DFT results

r2SCAN+rVV10 run on amorphous tin germanium indium oxide (Ge/(Sn+Ge+In) = 0.29, In/(Sn+Ge+In) = 0.28) (remark: a learned potential made the glass; this method failed its lab check; its conductivities tend to be low) finished: κ_AF(600 K) = 0.849 W/m-K
r2SCAN+rVV10 run on a-SiN (atomic ratio Si:N = 58:42, density 2.717 g/cm³) (remark: a learned potential made the glass; this method failed its lab check; its conductivities tend to be low) finished: κ_AF(600 K) = 1.22 W/m-K
r2SCAN+rVV10 run on amorphous tantalum hafnium oxide (Hf/(Ta+Hf) = 0.45) (remark: a learned potential made the glass; this method failed its lab check; its conductivities tend to be low) finished: κ_AF(600 K) = 0.861 W/m-K
r2SCAN+rVV10 run on a-Sb–Te (43 at.% Sb and 57 at.% Te) (remark: a learned potential made the glass; this method failed its lab check; its conductivities tend to be low) finished: κ_AF(100 K) = 0.149 W/m-K, κ_AF(150 K) = 0.156 W/m-K, κ_AF(200 K) = 0.158 W/m-K, κ_AF(250 K) = 0.159 W/m-K, κ_AF(400 K) = 0.161 W/m-K, κ_AF(500 K) = 0.161 W/m-K
r2SCAN+rVV10 run on a-Ge–Si–Se (43 at.% Ge, 17 at.% Si and 40 at.% Se) (remark: a learned potential made the glass; this method failed its lab check; its conductivities tend to be low) finished: κ_AF(100 K) = 0.195 W/m-K, κ_AF(150 K) = 0.212 W/m-K, κ_AF(200 K) = 0.220 W/m-K, κ_AF(250 K) = 0.224 W/m-K, κ_AF(400 K) = 0.228 W/m-K, κ_AF(500 K) = 0.229 W/m-K
r2SCAN+rVV10 run on a-Si0.696C0.217N0.087:H (8 at.% H, density 2.433 g/cm³) (remark: a learned potential made the glass; this method failed its lab check; its conductivities tend to be low) finished: κ_AF(100 K) = 0.390 W/m-K, κ_AF(150 K) = 0.558 W/m-K, κ_AF(200 K) = 0.664 W/m-K, κ_AF(250 K) = 0.732 W/m-K, κ_AF(400 K) = 0.831 W/m-K, κ_AF(500 K) = 0.860 W/m-K
r2SCAN+rVV10 run on a-HfAlSiON (28 at.% Hf, 10 at.% Al, 2 at.% Si, 30 at.% O and 30 at.% N) (remark: a learned potential made the glass; this method failed its lab check; its conductivities tend to be low) finished: κ_AF(600 K) = 0.920 W/m-K
r2SCAN+rVV10 run on amorphous aluminum titanium oxide (Ti/(Al+Ti) = 0.5) (remark: a learned potential made the glass; this method failed its lab check; its conductivities tend to be low) finished: κ_AF(600 K) = 1.64 W/m-K
r2SCAN+rVV10 run on amorphous As43Se57 (remark: a learned potential made the glass; this method failed its lab check; its conductivities tend to be low) finished: κ_AF(600 K) = 0.157 W/m-K
r2SCAN+rVV10 run on a-Si–Sb–Te–Se (10 at.% Si, 14 at.% Sb, 61 at.% Te and 15 at.% Se) (remark: a learned potential made the glass; this method failed its lab check; its conductivities tend to be low) finished: κ_AF(100 K) = 0.125 W/m-K, κ_AF(150 K) = 0.129 W/m-K, κ_AF(200 K) = 0.131 W/m-K, κ_AF(250 K) = 0.131 W/m-K, κ_AF(400 K) = 0.132 W/m-K, κ_AF(500 K) = 0.132 W/m-K
r2SCAN+rVV10 run on a-B–C–N (45 at.% B, 10 at.% C and 45 at.% N, density 1.925 g/cm³) (remark: a learned potential made the glass; this method failed its lab check; its conductivities tend to be low) finished: κ_AF(600 K) = 2.01 W/m-K
r2SCAN+rVV10 run on amorphous silicon aluminum yttrium oxide (Al/(Si+Al+Y) = 0.32, Y/(Si+Al+Y) = 0.2) (remark: a learned potential made the glass; this method failed its lab check; its conductivities tend to be low) finished: κ_AF(100 K) = 0.416 W/m-K, κ_AF(150 K) = 0.581 W/m-K, κ_AF(200 K) = 0.697 W/m-K, κ_AF(250 K) = 0.782 W/m-K, κ_AF(400 K) = 0.928 W/m-K, κ_AF(500 K) = 0.979 W/m-K
r2SCAN+rVV10 run on amorphous lanthanum yttrium barium oxide (Y/(La+Y+Ba) = 0.18, Ba/(La+Y+Ba) = 0.09) (remark: a learned potential made the glass; this method failed its lab check; its conductivities tend to be low) finished: κ_AF(600 K) = 0.760 W/m-K
r2SCAN+rVV10 run on a-SiO2-Li2O (36 mol% Li2O, balance SiO2) (remark: a learned potential made the glass; this method failed its lab check; its conductivities tend to be low) finished: κ_AF(100 K) = 0.468 W/m-K, κ_AF(150 K) = 0.683 W/m-K, κ_AF(200 K) = 0.837 W/m-K, κ_AF(250 K) = 0.947 W/m-K, κ_AF(400 K) = 1.13 W/m-K, κ_AF(500 K) = 1.20 W/m-K
r2SCAN+rVV10 run on amorphous silicon germanium oxide (Si0.69Ge0.31O2) (remark: a learned potential made the glass; this method failed its lab check; its conductivities tend to be low) finished: κ_AF(100 K) = 0.422 W/m-K, κ_AF(150 K) = 0.556 W/m-K, κ_AF(200 K) = 0.642 W/m-K, κ_AF(250 K) = 0.702 W/m-K, κ_AF(400 K) = 0.809 W/m-K, κ_AF(500 K) = 0.848 W/m-K
r2SCAN+rVV10 run on a-SiAlON (24.6 at.% Si, 13.2 at.% Al, 48.5 at.% O and 13.7 at.% N) (remark: a learned potential made the glass; this method failed its lab check; its conductivities tend to be low) finished: κ_AF(600 K) = 1.38 W/m-K
r2SCAN+rVV10 run on a-Ga–As–Te–Se (12 at.% Ga, 33 at.% As, 24 at.% Te and 31 at.% Se) (remark: a learned potential made the glass; this method failed its lab check; its conductivities tend to be low) finished: κ_AF(600 K) = 0.147 W/m-K
r2SCAN+rVV10 run on a-C:H (5 at.% H, density 3.084 g/cm³) (remark: a learned potential made the glass; the glass is under strong stress; this method failed its lab check; its conductivities tend to be low) finished: κ_AF(600 K) = 3.68 W/m-K
r2SCAN+rVV10 run on amorphous Si87Ca13 oxynitride with 66% N (remark: a learned potential made the glass; this method failed its lab check; its conductivities tend to be low) finished: κ_AF(600 K) = 1.38 W/m-K
r2SCAN+rVV10 run on amorphous tantalum lanthanum oxide (La/(Ta+La) = 0.37) (remark: a learned potential made the glass; this method failed its lab check; its conductivities tend to be low) finished: κ_AF(600 K) = 0.776 W/m-K
r2SCAN+rVV10 run on amorphous Ge18Se29Te27S26 (remark: a learned potential made the glass; this method failed its lab check; its conductivities tend to be low) finished: κ_AF(600 K) = 0.137 W/m-K
r2SCAN+rVV10 run on amorphous tantalum titanium oxide (Ti/(Ta+Ti) = 0.2) (remark: a learned potential made the glass; this method failed its lab check; its conductivities tend to be low) finished: κ_AF(600 K) = 0.820 W/m-K
r2SCAN+rVV10 run on amorphous Ge35S65 (remark: a learned potential made the glass; this method failed its lab check; its conductivities tend to be low) finished: κ_AF(100 K) = 0.180 W/m-K, κ_AF(150 K) = 0.204 W/m-K, κ_AF(200 K) = 0.218 W/m-K, κ_AF(250 K) = 0.227 W/m-K, κ_AF(400 K) = 0.238 W/m-K, κ_AF(500 K) = 0.241 W/m-K
r2SCAN+rVV10 run on amorphous Hf65Sc35 oxynitride with 50% N (remark: a learned potential made the glass; this method failed its lab check; its conductivities tend to be low) finished: κ_AF(100 K) = 0.396 W/m-K, κ_AF(150 K) = 0.549 W/m-K, κ_AF(200 K) = 0.666 W/m-K, κ_AF(250 K) = 0.752 W/m-K, κ_AF(400 K) = 0.890 W/m-K, κ_AF(500 K) = 0.933 W/m-K
r2SCAN+rVV10 run on a-Ge–Sb–Te–Se (13 at.% Ge, 15 at.% Sb, 48 at.% Te and 24 at.% Se) (remark: a learned potential made the glass; this method failed its lab check; its conductivities tend to be low) finished: κ_AF(100 K) = 0.125 W/m-K, κ_AF(150 K) = 0.130 W/m-K, κ_AF(200 K) = 0.132 W/m-K, κ_AF(250 K) = 0.133 W/m-K, κ_AF(400 K) = 0.134 W/m-K, κ_AF(500 K) = 0.134 W/m-K
r2SCAN+rVV10 run on a-Ge–Te–Se (18 at.% Ge, 44 at.% Te and 38 at.% Se) (remark: a learned potential made the glass; this method failed its lab check; its conductivities tend to be low) finished: κ_AF(600 K) = 0.129 W/m-K
r2SCAN+rVV10 run on amorphous Al47Si35Ba18 oxide (remark: a learned potential made the glass; this method failed its lab check; its conductivities tend to be low) finished: κ_AF(100 K) = 0.381 W/m-K, κ_AF(150 K) = 0.532 W/m-K, κ_AF(200 K) = 0.639 W/m-K, κ_AF(250 K) = 0.715 W/m-K, κ_AF(400 K) = 0.847 W/m-K, κ_AF(500 K) = 0.892 W/m-K
r2SCAN+rVV10 run on amorphous Si63Ba37 oxide (remark: a learned potential made the glass; this method failed its lab check; its conductivities tend to be low) finished: κ_AF(100 K) = 0.305 W/m-K, κ_AF(150 K) = 0.386 W/m-K, κ_AF(200 K) = 0.443 W/m-K, κ_AF(250 K) = 0.484 W/m-K, κ_AF(400 K) = 0.561 W/m-K, κ_AF(500 K) = 0.590 W/m-K
r2SCAN+rVV10 run on amorphous Si70N30 at 2.268 g/cm³ (remark: a learned potential made the glass; this method failed its lab check; its conductivities tend to be low) finished: κ_AF(100 K) = 0.387 W/m-K, κ_AF(150 K) = 0.541 W/m-K, κ_AF(200 K) = 0.636 W/m-K, κ_AF(250 K) = 0.695 W/m-K, κ_AF(400 K) = 0.780 W/m-K, κ_AF(500 K) = 0.805 W/m-K
r2SCAN+rVV10 run on amorphous hafnium niobium aluminum oxide (Nb/(Hf+Nb+Al) = 0.23, Al/(Hf+Nb+Al) = 0.18) (remark: a learned potential made the glass; this method failed its lab check; its conductivities tend to be low) finished: κ_AF(100 K) = 0.388 W/m-K, κ_AF(150 K) = 0.554 W/m-K, κ_AF(200 K) = 0.684 W/m-K, κ_AF(250 K) = 0.781 W/m-K, κ_AF(400 K) = 0.944 W/m-K, κ_AF(500 K) = 0.997 W/m-K
r2SCAN+rVV10 run on amorphous Si42N32H26 at 2.024 g/cm³ (remark: a learned potential made the glass; this method failed its lab check; its conductivities tend to be low) finished: κ_AF(100 K) = 0.297 W/m-K, κ_AF(150 K) = 0.425 W/m-K, κ_AF(200 K) = 0.515 W/m-K, κ_AF(250 K) = 0.579 W/m-K, κ_AF(400 K) = 0.690 W/m-K, κ_AF(500 K) = 0.727 W/m-K
r2SCAN+rVV10 run on a-Ge–Te–Se (26 at.% Ge, 50 at.% Te and 24 at.% Se) (remark: a learned potential made the glass; this method failed its lab check; its conductivities tend to be low) finished: κ_AF(600 K) = 0.126 W/m-K